PBEsol ΔSCF on r²SCAN+rVV10 geometries predicts that a surface Zr atom (bonded to 6 O, and to F of the adsorbate; 1.3 Å below the adsorbate-free surface's top heavy atom) beside reacted SiMe3F (split into C3H9Si (on O) and F (on Zr)) on bare, unpassivated (-111) surface of the monoclinic polymorph of ZrO2 (adsorbed at a surface density of 0.75 × 10¹⁴ per cm²) (remark: its lab check passed, but had no case like this; other products may be lower; less sure for a transition metal in a compound) has a core-level Zr 3d5/2 binding-energy shift (relative to the substrate's own line) of 0.11 eV.